First-principles data

DFT-r2SCAN run on monoclinic TaNbN2 [Cm, no. 8] finished: mass density = 11.55 g/cm^3, average distance from each atom to its closest neighbor = 2.212 Å, unit cell dimension a = 10.68 Å, lattice constant b = 2.905 Å, c-axis length = 5.812 Å, conventional unit-cell parameter β = 105.8 °
DFT-PBEsol run on rhombohedral InNO3 [R3m, no. 160] finished: mass density = 3.634 g/cm^3, average distance from each atom to its closest neighbor = 1.581 Å, unit cell dimension a = 5.460 Å, c-axis length = 9.387 Å, average In-site bond length (6 nearest neighbors) = 2.882 Å
DFT-PBEsol run on tetragonal W2PtSi5 [P4/mmm, no. 123] finished: mass density = 10.44 g/cm^3, average distance from each atom to its closest neighbor = 2.649 Å, unit cell dimension a = 3.921 Å, c-axis length = 7.275 Å, average Si-site bond length (12 nearest neighbors) = 2.714 Å
DFT-PBEsol run on Ga2NP [P3m1] finished: mass density = 4.932 g/cm^3, average distance from each atom to its closest neighbor = 2.064 Å, unit cell dimension a = 3.503 Å, c-axis length = 5.842 Å, mean distance between the Ga site and its first-shell neighbors = 2.059 Å
PBE+D3(BJ) run on hexagonal Ag4C2N3F3 [P-62m, no. 189] finished: mass density = 5.004 g/cm^3, average distance from each atom to its closest neighbor = 1.672 Å, unit cell dimension a = 5.090 Å, average Ag-site bond length (3 nearest neighbors) = 2.360 Å
DFT-PBE run on trigonal zinc silicon nitride [P3m1, no. 156] finished: mass density = 4.681 g/cm^3, average distance from each atom to its closest neighbor = 1.792 Å, unit cell dimension a = 3.073 Å, c-axis length = 5.271 Å, minimum Zn–neighbor distance d_min = 1.958 Å
r²SCAN+rVV10 run on Pb4P2S5Te2 [R-3m] finished: mass density = 6.636 g/cm^3, average distance from each atom to its closest neighbor = 2.837 Å, unit cell dimension a = 4.014 Å, c-axis length = 70.27 Å, average P-site bond length (6 nearest neighbors) = 2.737 Å
DFT (LDA) run on rhombohedral Mo3Zr2N5 [R-3m, no. 166] finished: mass density = 8.600 g/cm^3, average distance from each atom to its closest neighbor = 2.164 Å, unit cell dimension a = 3.112 Å, c-axis length = 37.33 Å, average Mo-site bond length (6 nearest neighbors) = 2.169 Å
DFT-PBEsol run on rhombohedral Be3ZnSe4 [R3m, no. 160] finished: mass density = 4.638 g/cm^3, average distance from each atom to its closest neighbor = 2.243 Å, unit cell dimension a = 3.719 Å, c-axis length = 36.62 Å, average Se-site bond length (4 nearest neighbors) = 2.283 Å
rev-vdW-DF2 run on monoclinic SnCdO2 [Cm, no. 8] finished: mass density = 6.995 g/cm^3, average distance from each atom to its closest neighbor = 2.245 Å, unit cell dimension a = 4.749 Å, lattice constant b = 4.635 Å, c-axis length = 11.37 Å, conventional unit-cell parameter β = 93.44 °
DFT-PBEsol run on orthorhombic Pt3Rh [Cmmm, no. 65] finished: mass density = 19.52 g/cm^3, average distance from each atom to its closest neighbor = 2.745 Å, unit cell dimension a = 5.493 Å, lattice constant b = 7.766 Å, c-axis length = 2.745 Å, average Rh-site bond length (12 nearest neighbors) = 2.746 Å
DFT-PBE run on cubic Ba2TiNbO6 [Fm-3m, no. 225] finished: mass density = 6.266 g/cm^3, average distance from each atom to its closest neighbor = 2.207 Å, unit cell dimension a = 8.154 Å, average Ti-site bond length (6 nearest neighbors) = 2.039 Å
DFT-PBE run on wurtzite carborundum finished: mass density = 3.170 g/cm^3, average distance from each atom to its closest neighbor = 1.893 Å, unit cell dimension a = 3.092 Å, c-axis length = 5.074 Å, average C-site bond length (4 nearest neighbors) = 1.896 Å; vs experiment: density 3.2 g/cm³ (2H wurtzite, single crystal, X-ray density, X-ray diffraction), a = 3.081, c = 5.039 Å (α, wurtzite)
DFT-PBE run on AgGaSn2O6 [R3] finished: mass density = 6.864 g/cm^3, average distance from each atom to its closest neighbor = 2.068 Å, unit cell dimension a = 5.485 Å, c-axis length = 14.23 Å, average Ag-site bond length (3 nearest neighbors) = 2.279 Å
DFT-PBEsol run on bcc Fe [Im-3m], +0.75% uniaxial strain along [110] finished: mass density = 8.398 g/cm^3, average distance from each atom to its closest neighbor = 2.423 Å, shortest Fe–X distance (X in the first shell) = 2.423 Å, first-shell Fe bond distance (max.) = 2.436 Å, strain averaged over the two transverse directions = -0.211 %; vs experiment: unstrained Fe (α (bcc), Im-3m): density 7.85 g/cm³
rVV10 run on CdI2-type hafnium(IV) selenide finished: mass density = 7.227 g/cm^3, average distance from each atom to its closest neighbor = 2.706 Å, unit cell dimension a = 3.794 Å, c-axis length = 6.201 Å, average Hf-site bond length (6 nearest neighbors) = 2.706 Å; vs experiment: density 7.46 g/cm³, a = 3.75 Å (hexagonal)
DFT-r2SCAN run on rhombohedral NbTaAl10 [R-3, no. 148] finished: mass density = 4.715 g/cm^3, average distance from each atom to its closest neighbor = 2.734 Å, unit cell dimension a = 5.002 Å, c-axis length = 26.52 Å, average Ta-site bond length (12 nearest neighbors) = 2.822 Å
DFT-PBEsol run on CoCu [P3m1] finished: mass density = 9.369 g/cm^3, average distance from each atom to its closest neighbor = 2.429 Å, unit cell dimension a = 2.474 Å, c-axis length = 8.188 Å, average Cu-site bond length (12 nearest neighbors) = 2.505 Å
DFT-PBEsol run on ScTe [Fm-3m] finished: mass density = 5.846 g/cm^3, average distance from each atom to its closest neighbor = 2.905 Å, unit cell dimension a = 5.809 Å, average Te-site bond length (6 nearest neighbors) = 2.905 Å; vs experiment: ScTe (hexagonal, P63/mmc): density 5.65 g/cm³ (298 K)
DFT-PBEsol run on hexagonal dinickel germanide [P63/mmc, no. 194] finished: mass density = 9.216 g/cm^3, average distance from each atom to its closest neighbor = 2.364 Å, unit cell dimension a = 3.973 Å, c-axis length = 5.009 Å, average Ge-site bond length (11 nearest neighbors) = 2.506 Å; vs experiment: a = 3.934, c = 5.056 Å (B8_1)
DFT-PBE run on tetragonal Ta4CBr [P4mm, no. 99] finished: mass density = 13.04 g/cm^3, average distance from each atom to its closest neighbor = 2.511 Å, unit cell dimension a = 3.208 Å, c-axis length = 10.10 Å, average C-site bond length (5 nearest neighbors) = 2.264 Å
DFT-PBE run on cubic SiC7 [P-43m, no. 215], +2% biaxial strain in the (001) plane finished: mass density = 3.260 g/cm^3, average distance from each atom to its closest neighbor = 1.648 Å, shortest Si–X distance (X in the first shell) = 1.780 Å, first-shell Si bond distance (max.) = 1.780 Å, out-of-plane strain ε⊥ for the (001) orientation = -0.811 %
DFT-PBEsol run on rhombohedral Hf4S7Se [R3m, no. 160] finished: mass density = 6.250 g/cm^3, average distance from each atom to its closest neighbor = 2.544 Å, unit cell dimension a = 7.280 Å, c-axis length = 17.67 Å, average Hf-site bond length (6 nearest neighbors) = 2.551 Å
DFT-PBE run on rhombohedral LiPt2CuO6 [R32, no. 155] finished: mass density = 8.722 g/cm^3, average distance from each atom to its closest neighbor = 1.896 Å, unit cell dimension a = 5.215 Å, c-axis length = 13.50 Å, average Pt-site bond length (6 nearest neighbors) = 2.019 Å